First-principles data

InTa2S6 (space group P-3m1) by r²SCAN -> reflectance (450 nm) 40 %, reflectance (550 nm) 37 %, reflectance (633 nm) 34 %, reflectance (650 nm) 34 %
Br₄CdV (space group C2/m) by r2SCAN+U+rVV10 shifted to the HSE06 gap -> refractive index at 589 nm (perpendicular to the bc plane) 2.00, refractive index at 589 nm (along b) 2.07, refractive index at 589 nm (along c) 2.09